Simulation summary

crystal & space group & system & functional & result \\
\hline
Li2Al2SeTe3 & C2 & - & SevenNet-0 (machine-learned potential) & ΔH_f -0.82 eV per atom \\
Ca2VO4 & I-42d & no spin & DFT-PBEsol & energy relative to the ferromagnetically initialized configuration 195.5 meV per V atom \\